First-principles data

| Compound | Symmetry | Case | expt. | Method | Calculated band gap [eV] |
|---|---|---|---|---|---|
| Ga2AsI | Cm | - | - | r2SCAN+D3(BJ) | 0.00 |
| In(0001) slab | P6_3/mmc, No. 194 | film 13.8 angstroms in thickness | bulk In (phase not stated): band gap 0 eV (a metal, no gap) | revPBE | 0.00 |